When Cu2HgSnSe2Te2 [Fmm2] (+1% uniaxial strain along [010]) is calculated with SevenNet-0 (machine-learned potential), the energy relative to the unstrained cell is 0.238 meV/atom and the uniaxial stress, positive in tension is 0.261 GPa. When AgNi2VS4 [P-42m, no. 111] (under uniaxial strain of -1.2% in the [110] direction) is calculated with MACE-MPA-0 (machine-learned potential) (remark: without LO-TO splitting), the highest zone-center phonon is 368 cm⁻¹. When Ba3Ga2WO9 [P-3m1, no. 164] (in the Ba3In2WO9 lattice) is calculated with HSE, the calculated smallest direct gap is 3.857 eV. We ran PET-MAD-S 1.6+D3(BJ) (machine-learned potential) on SbSeS [Cm, no. 8] and found that its formation energy is -0.27 eV per atom. When Sc5Nb2O12 [C2/m] (-0.5% biaxial strain in the (100) plane) is calculated with r²SCAN, the volume is 11.5 Å³ per atom. When LaCdSi [P6_3/mmc, no. 194] is calculated with MVS, the calculated band gap is 0.00 eV. We ran PET-OMAD-S (machine-learned potential) on ordered Sn1.5Ge1.5C [R3m, no. 160] (remark: without LO-TO splitting) and found that its highest zone-center phonon is 658 cm⁻¹. We ran HSE on ZrGeSb [P4/nmm, no. 129] (under uniaxial strain of +2% in the [001] direction) and found that its volume is 21.1 Å³ per atom.